[r²SCAN+rVV10 with HSE06 band edges] Si(100)/SrBi2Ta2O9(100): valence offset (film less substrate) = 2.07 eV, conduction offset (film less substrate) = -0.55 eV
[r²SCAN+rVV10 with HSE06 band edges] CuInSe2(110)/ZnSnP2(110) (remark: not checked against measurements): valence offset (film less substrate) = 0.06 eV, conduction offset (film less substrate) = -0.91 eV
[r²SCAN+rVV10 with HSE06 band edges] ferroelectric orthorhombic HfO2(110)/La2SiO5(10-1): valence offset (film less substrate) = -0.02 eV, conduction offset (film less substrate) = -0.22 eV
[r²SCAN+rVV10 with HSE06 band edges] P63/mmc WS2(0001) on Fddd Ag2SO4(111): valence offset (film less substrate) = 0.56 eV, conduction offset (film less substrate) = -1.10 eV